RuPtS4 (Cmmm)
functional: DFT-PBEsol
density of states within about 0.2 eV of the Fermi level: 0.898 states/eV per atom

ordered In$_{1.5}$Al$_{0.5}$O$_3$ (R3), -0.75% axial strain in the [1$\bar{1}$00] direction
functional: DFT-PBEsol
mean electron effective mass: 0.21 electron masses

In$_2$GaP$_3$ (I$\bar{4}$m2), -2% (110) biaxial strain
functional: TASK
hole mass (harmonic mean over directions): 0.237 m_e

ordered Cd$_{0.5}$Zn$_{0.5}$S (P3m1)
functional: DFT-PBEsol
volume: 22.0 Å³ per atom

Pb4Sb2S5Te2 (R-3m)
functional: vdW-DF-cx
remark: doubtful: the gap is so narrow that the bands may be inverted
mean electron effective mass: 0.10 electron masses

Zr2PtNiSn2 (R3m), -3% uniaxial strain along [1-100]
functional: PET-MAD-S 1.6 (machine-learned potential)
energy relative to the unstrained cell: 8.830 meV/atom
uniaxial stress, positive in tension: -4.714 GPa

IrRhCu$_6$ (P$\bar{6}$m2), +2.4% (0001) biaxial strain
functional: DFT-PBE
density of states within about 0.2 eV of the Fermi level: 0.941 states/eV per atom

CsCdSb (P4/nmm)
functional: vdW-DF-cx
calculated band gap: 0.00 eV

ScIn$_2$N$_3$ (Cmc2$_1$), +1% axial strain in the [001] direction
functional: r2SCAN+rVV10
calculated smallest direct gap: 1.999 eV

ScTeCl, sheet, on the lattice of GaTeCl
functional: DFT-PBEsol
calculated band gap: 1.87 eV

MoCoSi (F$\bar{4}$3m)
functional: revPBE
density of states within about 0.2 eV of the Fermi level: 1.232 states/eV per atom
mean Fermi velocity: 1.908 10⁵ m/s
largest spin moment on one atom: 0.463 μB

molybdenum diselenide, free-standing 2D crystal, in-plane ε$_{xx}$ = ε$_{yy}$ = -3%
functional: DFT-PBEsol
energy relative to the unstrained cell: 27.52 meV/atom
mean in-plane stress, positive in tension: -4.904 N/m